Q: What does DFT-r2SCAN give for Ba2BiIrO6 (space group R-3, rhombohedral) (remark: the magnetic order is undecided)?
A: The largest local moment is 0.88 Bohr magnetons, the Js is 0.15 T, the absolute value of the spin polarization at EF is 100 % and the energy by which FM order is favored over the best competing order is -3 meV per magnetic atom.